Q: What does PET-OMat-S (machine-learned potential) give for Na2K2OSe [P4mm] (+1.6% biaxial strain parallel to (100))?
A: The E_strained − E_unstrained is 1.901 meV atom⁻¹ and the average in-plane stress (tensile positive) is 0.767 GPa.

Task: estimate the PET-OMat-S (machine-learned potential) result for IrCr2 [Cmcm] (sheared by +2.25% between the [100] and [010] axes).
Answer: E_strained − E_unstrained 2.444 meV atom⁻¹ and shear stress 2.728 GPa

Q: What does PBEsol give for ordered Ge0.5Si0.5O2 [Cmmm] (-0.8% biaxial strain parallel to (010))?
A: The E_strained − E_unstrained is 2.800 meV atom⁻¹ and the average in-plane stress (tensile positive) is -6.436 GPa.

Task: estimate the PET-OMAD-S+D3(BJ) (machine-learned potential) result for pseudobrookite-type TiAl2O5 (+2% strain applied along the [001] axis).
Answer: E_strained − E_unstrained 2.916 meV atom⁻¹ and σ (uniaxial, tension positive) 4.498 GPa

Q: What does MEAM (force field) give for B2 CuPd (-1% biaxial strain parallel to (111))?
A: The E_strained − E_unstrained is 2.376 meV atom⁻¹ and the average in-plane stress (tensile positive) is -3.006 GPa.

Q: What does BEEF-vdW give for Al2ScN3 [I-4m2] (-1% strain applied along the [001] axis)?
A: The E_strained − E_unstrained is 0.549 meV atom⁻¹ and the σ (uniaxial, tension positive) is -1.335 GPa.

Task: estimate the r2SCAN+D3(BJ) result for Sb4Se3 [R-3m] (+2% strain applied along the [1-100] axis).
Answer: E_strained − E_unstrained 2.083 meV atom⁻¹ and σ (uniaxial, tension positive) 1.192 GPa

Task: estimate the PBEsol result for GeO2 [Pna21] (+0.5% strain applied along the [100] axis).
Answer: E_strained − E_unstrained 0.046 meV atom⁻¹ and σ (uniaxial, tension positive) 0.189 GPa

Task: estimate the r2SCAN+SOC result for Lu2MgGeO6 [R3] (+1.2% biaxial strain parallel to (0001)).
Answer: E_strained − E_unstrained 3.918 meV atom⁻¹ and average in-plane stress (tensile positive) 4.670 GPa

Task: estimate the PET-OMat-S (machine-learned potential) result for InSc2YN4 [Pmmm] (+0.75% biaxial strain parallel to (010)).
Answer: E_strained − E_unstrained 1.514 meV atom⁻¹ and average in-plane stress (tensile positive) 2.482 GPa

Q: What does PET-OMat-S (machine-learned potential) give for InGaPSb [Pmm2] (+3% biaxial strain in the (100) plane)?
A: The E_strained − E_unstrained is 14.24 meV atom⁻¹ and the average in-plane stress (tensile positive) is 2.572 GPa.

Task: estimate the r2SCAN+D3(BJ) result for 3R-MoS2 [R3m] (-1.5% strain applied along the [11-20] axis).
Answer: E_strained − E_unstrained 2.936 meV atom⁻¹ and σ (uniaxial, tension positive) -3.442 GPa